DFT results

InGaZnO4 (amorphous, quench rate = 3 K/ps), O atom (bonded to 1 In and 2 Ga at 1.83 to 2.13 Å), defect-free, quenched sample 1
functional: HSE06 on r2SCAN geometries
remark: such values missed their lab check; a learned potential made the glass
¹⁷O QCC (C_Q): 6.31 MHz